Within DFT-r2SCAN, an O3≡Si• dangling bond near the SiO2/Si0.75Ge0.25(110) interface, with the Si0.75Ge0.25 pseudomorphically strained to Si (4.3 Å into the amorphous SiO2 from interface 2, total charge 0, reaction: Si-H + NH3 → Si-NH2 + H2) (remark: one path at one site in one model; an end point may not be fully relaxed; may include a change elsewhere in the stack; the path dips below its start; the path dips below its end; the reactants have a lower arrangement; not checked against measurements) is found to have a reaction energy ΔE_r (E_FS − E_IS) of -0.59 eV.
Within r2SCAN+rVV10, a non-defective Al-O bond near the Al2O3-on-In0.5Ga0.5As(001) interface (cation-terminated) (1.3 Å into the amorphous Al2O3 from interface 1, the upper cation-terminated (001) face of In0.5Ga0.5As against Al2O3, total charge 0, reaction: among the atoms of Al-O + HCl, a step that breaks In-Cl, O-Al, Al-O and O-H and forms As-In, O-H, Al-O and Al-Cl) (remark: one path at one site in one model; an end point may not be fully relaxed; the path dips below its end; not checked against measurements) is found to have a reaction energy ΔE_r (E_FS − E_IS) of 1.62 eV.
a Si dangling bond (backed by two Si and one O) near the interface of HfSiO4 on Si(001) (0.6 Å into the Si from interface 2, the lower (001) face of Si against HfSiO4, total charge 0, reaction: Si• + HCl → Si-Cl + H) was studied in LC-ωPBE (remark: one path at one site in one model; the released atom ends up bonded, not free; an end point may not be fully relaxed; the path dips below its end; not checked against measurements), where its reaction energy ΔE_r (E_FS − E_IS) equals -0.18 eV.
an unsaturated bond on a Si atom bonded to three O atoms, close to the interface of SiO2 on Si(110) (4.3 Å into the amorphous SiO2 from interface 2, total charge 0, reaction: Si• + H2O → Si-OH + H) was studied in r2SCAN+rVV10 (remark: one path at one site in one model; an end point may not be fully relaxed; the path dips below its end; not checked against measurements), where its reaction energy ΔE_r (E_FS − E_IS) equals -0.45 eV.
Within LC-ωPBE, silicon dangling bond backed by one germanium, one oxygen and one silicon atom near the interface of HfO2/SiO2 on Si0.5Ge0.5(001) strained to the silicon lattice (0.7 Å into the Si0.5Ge0.5 from interface 1, the upper (001) face of Si0.5Ge0.5 against SiO2, total charge 0, reaction: among the atoms of Si• + H2S, a step that breaks Ge-Si, Hf-S and S-H and forms Si-H and Si-S) (remark: one path at one site in one model; not checked against measurements) is found to have a reaction energy ΔE_r (E_FS − E_IS) of 0.36 eV.
Within LC-ωPBE, an O vacancy near the interface of SiO2 on the polar faces of GaN (3.0 Å into the amorphous SiO2 from interface 1, the Ga face, (0001), of GaN against SiO2, total charge 0, reaction: among the atoms of Si-Si + a free H atom, a step that breaks Ga-O and forms Si-H) (remark: one path at one site in one model; the start was held apart, and is no minimum; not checked against measurements) is found to have a reaction energy ΔE_r (E_FS − E_IS) of -0.66 eV.
C adatom over second-layer C, dangling bond backed by three Si, near the nitrogen-treated SiO2 interface on polar 4H-SiC (0.5 Å into the amorphous SiO2 from interface 1, the Si face, (0001), of 4H-SiC against nitrided SiO2, total charge 0, reaction: C-H → bare C + H in a nearby bond) was studied in DFT-r2SCAN (remark: one path at one site in one model; the same calculation in HSE06 missed its lab check), where its reaction energy ΔE_r (E_FS − E_IS) equals 4.80 eV.
Within r2SCAN+rVV10, a Ga dangling bond (backed by three N) near the interface of SiO2 on the polar faces of Al0.25Ga0.75N (0.6 Å into the Al0.25Ga0.75N from interface 1, the metal face, (0001), of Al0.25Ga0.75N against SiO2, total charge 0, reaction: among the atoms of Ga-H + H2O, a step that breaks Ga-H and O-H and forms Ga-O and H-H) (remark: one path at one site in one model; not checked against measurements) is found to have a reaction energy ΔE_r (E_FS − E_IS) of 0.97 eV.
a Ga dangling bond (backed by three N) near the interface of Al2SiO5 on GaN(0001) (0.9 Å into the GaN from interface 1, the Ga face, (0001), of GaN against Al2SiO5, total charge 0, reaction: among the atoms of Ga• + H2, a step that breaks H-H and forms Ga-H) was studied in r2SCAN+rVV10 (remark: one path at one site in one model; the end was held apart, and is no minimum; not checked against measurements), where its reaction energy ΔE_r (E_FS − E_IS) equals 0.42 eV.
a normal Al-O bond in the near-interface region of Al2O3 on In-terminated InAs(001) (2.4 Å into the amorphous Al2O3 from interface 1, the upper cation-terminated (001) face of InAs against Al2O3, total charge 0, reaction: among the atoms of Al-O + H2, a step that breaks O-Al, O-Al, Al-O, Al-O, Al-O, Al-O and H-H and forms In-H, Al-O, Al-O, O-Al and O-H) was studied in DFT-HSE06 (remark: one path at one site in one model; an end point may not be fully relaxed; not checked against measurements), where its reaction energy ΔE_r (E_FS − E_IS) equals 0.07 eV.
an intact Ga–O bond close to the Al2O3/GaN(0001) interface (0.1 Å into the amorphous Al2O3 from interface 1, the Ga face, (0001), of GaN against Al2O3, total charge 0, reaction: among the atoms of Ga-O + HF, a step that breaks Ga-O, Al-F, O-H and Al-F and forms Ga-F, O-H, O-Al and O-Al) was studied in DFT-HSE06 (remark: one path at one site in one model; not checked against measurements), where its reaction energy ΔE_r (E_FS − E_IS) equals 1.25 eV.
Within HISS, an As atom with a dangling bond and two back bonds to Ga near the boundary between Al2O3 and As-terminated (001) GaAs (0.7 Å into the GaAs from interface 1, the upper As-terminated (001) face of GaAs against Al2O3, total charge 0, reaction: among the atoms of As• + NH3, a step that breaks As-As, Al-N and N-H and forms As-N, As-H and Al-N) (remark: one path at one site in one model; the dangling bond's spin starts on another atom; not checked against measurements) is found to have a reaction energy ΔE_r (E_FS − E_IS) of 0.84 eV.